Crystal	Space group	Method	Density of states within about 0.2 eV of the Fermi level [states/eV per atom]
Ti$_5$In$_4$	I4/mmm	PBEsol	0.833